Simulation summary

crystal  theory  remark  result
a-Si₃₅Ge₃₄Te₃₁  r2SCAN+rVV10  a learned potential made the glass  ρ 4.508 g/cm^3; E-modulus 50.0 GPa; ⟨CN⟩ 3.38; average bond length 2.495 Å; formation energy per atom (E_form) 0.115 eV/atom
amorphous Ge6As5Se89  r2SCAN with HSE06's shift  a learned potential made the glass  n (λ = 1550 nm) 2.668
a-ZrO₂-La₂O₃ (molar ratio 96.4:3.6)  r2SCAN with HSE06's shift  a learned potential made the glass  calculated Tauc gap energy ET 5.13 eV; n (λ = 633 nm) 2.187
a-SiO₂–P₂O₅–Al₂O₃ (79.5 mol% SiO₂, 16.9 mol% P₂O₅, 3.6 mol% Al₂O₃)  r2SCAN+rVV10  a learned potential made the glass  ρ 2.279 g/cm^3; E-modulus 57.2 GPa; mean cationic coordination number ⟨CN⟩ 4.04; average bond length 1.607 Å; formation energy per atom (E_form) -2.75 eV/atom
a-C₂₄Si₇₆ (2.550 g/cc)  r2SCAN with HSE06's shift  a learned potential made the glass; this method failed a lab check: refractive index  n (λ = 633 nm) 3.953
a-HfO₂–La₂O₃–Al₂O₃–ZrO₂ (54.5 mol% HfO₂, 20.1 mol% La₂O₃, 9.7 mol% Al₂O₃, 15.6 mol% ZrO₂)  r²SCAN  a learned potential made the glass  static relative permittivity εr 20.5
a-Hf₀.₄₈Al₀.₂₆La₀.₂₆O₁.₄₇N₀.₁₈  r²SCAN  a learned potential made the glass  static relative permittivity εr 18.1
a-Al₀.₅₉La₀.₂₆Hf₀.₁Y₀.₀₅O₁.₀₇N₀.₃₂  r2SCAN+rVV10  a learned potential made the glass  ρ 4.995 g/cm^3; E-modulus 116 GPa; mean cationic coordination number ⟨CN⟩ 5.12; average bond length 2.120 Å; formation energy per atom (E_form) -2.97 eV/atom
a-SiO₂–Al₂O₃ (75 mol% SiO₂, 25 mol% Al₂O₃)  HSE06  a learned potential made the glass  calculated band gap Eg including band-tail states 5.74 eV
a-ZrO₂–TiO₂–La₂O₃ (45.6 mol% ZrO₂, 37.4 mol% TiO₂, 17 mol% La₂O₃)  r²SCAN  a learned potential made the glass  static relative permittivity εr 25.3
a-HfO₂–TiO₂–La₂O₃–Al₂O₃ (53.3 mol% HfO₂, 28.4 mol% TiO₂, 13.6 mol% La₂O₃, 4.7 mol% Al₂O₃)  r²SCAN  a learned potential made the glass  static relative permittivity εr 23.2
a-Te₃₉Ge₂₂Sb₂₁As₁₈  r2SCAN with HSE06's shift  a learned potential made the glass  n (λ = 1550 nm) 4.811
a-HfO₂–TiO₂–SiO₂–Al₂O₃ (46.9 mol% HfO₂, 25 mol% TiO₂, 24 mol% SiO₂, 4.2 mol% Al₂O₃)  r2SCAN+rVV10  a learned potential made the glass  ρ 6.010 g/cm^3; E-modulus 118 GPa; mean cationic coordination number ⟨CN⟩ 5.42; average bond length 1.960 Å; formation energy per atom (E_form) -3.38 eV/atom
a-In₂O₃–SnO₂–Al₂O₃ (25.9 mol% In₂O₃, 51.9 mol% SnO₂, 22.2 mol% Al₂O₃)  r2SCAN with HSE06's shift  a learned potential made the glass  calculated Tauc gap energy ET 2.72 eV; n (λ = 633 nm) 1.974
Co₅₄Fe₃₁Zr₁₅ metallic glass  r²SCAN  a learned potential made the glass  ρ 8.062 g/cm^3; ⟨CN⟩ 12.6; average bond length 2.643 Å; formation energy per atom (E_form) -0.0125 eV/atom
a-Ge₃₀As₂₉Te₂₉Se₁₂  r2SCAN with HSE06's shift  a learned potential made the glass; this method failed a lab check: Tauc gap, between like materials  calculated Tauc gap energy ET 0.716 eV